Compound, Symmetry, Method, m_e* [mₑ]
AgCsSe, "P4/nmm, No. 129", SG4, 0.17
Al3GaIn2P6, "P31m, No. 157", DFT (PBEsol), 0.32